* cubic ScMo2O6N in Pa-3: r²SCAN shear modulus 27 GPa, Young's modulus 70 GPa
* triclinic In3Ga3TeSe5Cl6 in P-1: HSE06 density 3.87 g/cm³, energy above competing phases 22 meV/atom
* BaNi3P7 in R3m, (01-12) surface: r²SCAN surface energy 0.19 J/m2
* δ-MoN in P63mc, (10-10) surface: r²SCAN surface energy 2.30 J/m2
* rhombohedral Ca2N in R-3m: GGA-PBEsol resistivity at 300 K of a square wire 8 nm wide 27.3 μΩ cm
* tetragonal TiMo4N3 in I4/mmm: LDA net magnetic moment 0.00 μB/atom
* cubic CaGa2O4 in Fd-3m: HSE06 theoretical band gap 4.55 eV
* CuSbTeS in P3m1: HSE06 net magnetic moment 0.00 μB/atom